PBEsol+DMFT gives MoMnAs in P4/nmm (+3% uniaxial strain along [100], other dimensions held) a calculated bandgap of 0.00 eV.
SCAN gives MnSn2 (manganese distannide) in #140 (+1.6% strain applied along the [001] axis) a calculated bandgap of 0.00 eV.
hybrid DFT (HSE06) gives ordered Mg0.8Zn0.2S0.2Se0.8 in #1 (-1% strain applied along the [001] axis) a calculated bandgap of 3.48 eV.
hybrid DFT (HSE06) predicts that V3ZnN2 in P63/mmc has a calculated bandgap of 0.00 eV.
hybrid DFT (HSE06) gives NbWAl10 in #149 a calculated bandgap of 0.00 eV.
hybrid DFT (HSE06) predicts that NiGeO3 in #155 has a calculated bandgap of 3.53 eV.
DFT (PBEsol) predicts that Ir2SnPb7 in #8 (+0.5% biaxial strain parallel to (001)) has a calculated bandgap of 0.00 eV.
BEEF-vdW gives Ca2Cu3PdGe2P2 in #5 (+2.4% biaxial strain parallel to (001)) a calculated bandgap of 0.00 eV.